| Crystal | Space group | System | Functional | Remark | Result |
|---|---|---|---|---|---|
| reaction AlCl* + H* → Al* + HCl* on Al-terminated θ-CuAl2(001) | - | - | harmonic transition-state theory on RPBE//rev-vdW-DF2 | only an estimate, as no saddle converged | log10 of the forward reaction rate per site in s⁻¹ at unit coverages and 200 °C 2.3; log10 of the forward reaction rate per site in s⁻¹ at unit coverages and 300 °C 4.4; log10 of the forward reaction rate per site in s⁻¹ at unit coverages and 400 °C 5.8; log₁₀(k_−1/s⁻¹), reverse step, per site with θ = 1 for each reacting adsorbate, T = 300 °C 12.5 |
| loss of one F atom from adsorbed AlH<sub>2</sub>F to the surface, forming AlH<sub>2</sub>* and F*, on Al-terminated Al<sub>3</sub>Ta(110) | - | - | r2SCAN+rVV10//rev-vdW-DF2 | this method puts whole depositions too far uphill | surface reaction energy ΔE, each adsorbate in its own cell 0.73 eV |
| ZrO<sub>2</sub> in the polar orthorhombic Pca2_1 structure with La replacing 12.5% and Ce replacing 6.25% of the cations, charge-balanced by vacancies on 3.12% of the O sites | - | 0 GPa, Zr<sub>26</sub>La<sub>4</sub>Ce<sub>2</sub>O<sub>62</sub> quasirandom supercell, single configuration | LDA | the polar phase is strongly distorted | average clamped static dielectric constant 30.7; ε<sub>a</sub> at fixed strain (static, long axis) 25.0; κ along b (static, fixed strain) 29.4; static k value along the polar c axis at fixed strain 37.7 |
| gaseous AlFCl2 | - | - | PBE0-D3(BJ) | - | Al-F bond length (central atom to ligand) 1.633 Å; Al-Cl bond length (central atom to ligand) 2.064 Å; IAO atomic charge at the Al center 1.30 e; QTAIM charge on the central Al 2.46 e |
| tetragonal P42/nmc Hf<sub>0.5</sub>Zr<sub>0.5</sub>O<sub>2</sub> with Si substituting 6.25% of the cations | - | on a (001) polar-phase template at -3% epitaxial strain, in its own energetically favored orientation, one Hf<sub>15</sub>Zr<sub>15</sub>Si<sub>2</sub>O<sub>64</sub> quasirandom configuration | r2SCAN+rVV10 | the tetragonal cell is distorted, and is tetragonal only on average | average Bader charge of Si 3.32 e; average Bader charge of Hf 2.73 e; average Bader charge of Zr 2.69 e; average Bader charge of O -1.37 e |
| near-interfacial (V_O + NH) defect in a-SiO<sub>2</sub>/a-InGaZnO<sub>4</sub> heterostructure model 2 | - | 2.3 Å deep in a-InGaZnO<sub>4</sub>, measured from interface 1 | r²SCAN | one site in one model; the glass itself may hold the carrier; the passivant doesn't stay bonded at the defect; includes a wider rearrangement of the stack; the same calculation in HSE06 missed its lab check | +2/0 CTL referenced to the VBM of amorphous InGaZnO<sub>4</sub> 0.64 eV |
| the gas-phase ion-pair formation e⁻ + LuI → Lu⁺ + I⁻ + e⁻ | - | - | CCSD(T)//ωB97X-D3(BJ) | not checked against measurements | thermochemical threshold at 0 K 6.28 eV |
| InGaZnO<sub>4</sub> | P2/m | defect pair of a Li dopant on a Zn site and an O vacancy, Ga and Zn ordered in rows, charge +1, on the O site with 1 Zn at 1.98 Å and 3 In at 2.15 to 2.17 Å, atom: In with 5 O at 2.10 to 2.21 Å, 2.4 Å from the defect | HSE06 ΔSCF on r2SCAN geometries | such values missed their lab check, which had only other elements | In 3d binding energy shift with respect to the corresponding site in the pristine bulk 0.78 eV; ΔE<sub>B</sub>(In 3d) relative to the perfect-crystal In site average 0.75 eV |
| one Si atom filling a single Ru vacancy 4.2 Å beneath the Al/Ru-terminated (110) facet of RuAl | - | - | RPBE on rescaled rev-vdW-DF2 geometries | the same calculation in rev-vdW-DF2 missed its lab check on pure metals | substitution energy E<sub>sub</sub> (Si on the Ru site, elemental solid reference states) 0.75 eV |
| Co + Cd system (two neutral atoms in free space) | - | lowest-energy electronic solution found, head-on encounter, energy as E<sub>CM</sub> | scalar-relativistic ωB97M-V | not checked against measurements | closest-approach distance at 1 eV 2.123 Å; closest-approach distance at 3 eV 1.909 Å; closest-approach distance at 10 eV 1.637 Å; closest-approach distance at 30 eV 1.377 Å; closest-approach distance at 100 eV 1.089 Å; closest-approach distance at 300 eV 0.837 Å |
| NbH3Cp adsorbed on Si-terminated NbSi2(10-12) | - | - | RPBE//rev-vdW-DF2 | the same calculation in rev-vdW-DF2 missed its lab check; the surface itself rearranges | formation energy w.r.t. Nb(s) + CH<sub>4</sub>(g) + H<sub>2</sub>(g) 4.53 eV |
| gas-phase reaction CH3CH2OH + cyclo[OSiH2OSiH2OSiH2OSiH2] → CH3CH2OSiH2OSiH2OSiH2OSiH2OH | - | second reactant: a molecular model of a siloxane ring of four Si; surface modeled: silica | PW6B95-D3(BJ)//ωB97X-D3(BJ) | not checked against measurements | ΔH<sub>r</sub>(T = 298 K) -19.0 kJ/mol |
| (2×2)-O_fcc/Ir(111) at θ_O = 0.25 | - | surface Ir atom (bonded to H and 9 Ir, and to Si of the adsorbate; 1.1 Å below the adsorbate-free surface's top heavy atom) beside reacted SiH2 (split into SiH (on Ir and O) and H (on Ir)), adsorbed at a surface density of 0.98 × 10¹⁴ per cm² | r2SCAN on r2SCAN+rVV10 geometries | other products may be lower | ground-state partial charge on Ir from Bader analysis -0.31 e; atoms-in-molecules (AIM) charge on Ir with the core vacancy present and its charge counted -0.43 e |
| α-quartz SiO<sub>2</sub> | P3<sub>2</sub>21 | As dopant on a Si site, charge 0, spin 1/2, about C2 symmetry, nucleus: Si with 4 O at 1.61 to 1.62 Å, 3.09 Å from the atom with the most spin, mean of 2 alike | HSE | this charge is never the stable one; the isotropic part lacks core polarization | isotropic ²⁹Si hyperfine parameter A<sub>iso</sub> 4.32 MHz; ²⁹Si anisotropic HFCC A<sub>aniso</sub> (A∥ = A<sub>iso</sub> + 2A_aniso) -1.53 MHz |
| a free-standing (110) film of 8 cation layers cut from tetragonal (P42/nmc) ZrO2 | - | indexed on a 3.6 × 3.6 × 5.2 Å cell, in-plane lattice relaxed, with areas as cut, bare | HSE06 on r2SCAN+rVV10 geometries | this method missed its lab check; the k-mesh can miss a band edge | ionization energy (IE) from the bulk VBM to the mean vacuum level of the two faces 8.93 eV |
| Si vacancy near the interface of coherently strained Si<sub>0.5</sub>Ge<sub>0.5</sub> on a Si(001) substrate | - | 0.7 Å deep in the Si from interface 1, site with 1 Ge and 3 Si bonds | HSE | one site in one model | net spin polarization N↑ − N↓ in charge state +1 1 Bohr magnetons; shortest Si-Ge internuclear distance across the vacancy with the defect in charge state +1 3.09 Å; largest atomic Hirshfeld spin population, on Si, charge state +1 0.43 Bohr magnetons |